Simulation summary

[Sr(C2H7O7P2)(H2O)7]⁺(aq), capped square antiprismatic, singlet, ligand bound by 2 phosphoryl O, protonated at alcohol O and phosphoryl O ×3; ligand, in any protonation state: 1-hydroxyethane-1,1-diphosphonate / B3LYP-D4/C-PCM with no outer waters / minimum Sr–O(phosphoryl) bond distance 2.546 Å / longest Sr–O bond to the ligand's phosphoryl groups 2.613 Å / shortest bond distance between strontium and an aqua ligand 2.653 Å / longest Sr–water bond distance 2.928 Å